Calculated properties

r²SCAN+rVV10 predicts that SnAg$_2$BaSe$_4$ (Ama2, orthorhombic) has a stiffness matrix element C$_{11}$ of 78.3 GPa, a stiffness matrix element C$_{12}$ of 27.9 GPa, a stiffness matrix element C$_{13}$ of 34.8 GPa, a stiffness matrix element C$_{22}$ of 52.9 GPa, a stiffness matrix element C$_{23}$ of 20.4 GPa and a stiffness matrix element C$_{33}$ of 70.2 GPa.
DFT-r2SCAN gives CaLaPt4In2 (P-6m2) a stiffness matrix element C$_{11}$ of 168 GPa, a stiffness matrix element C$_{12}$ of 106 GPa, a stiffness matrix element C$_{13}$ of 67.5 GPa, a stiffness matrix element C$_{33}$ of 127 GPa and a stiffness matrix element C$_{44}$ of 37.1 GPa.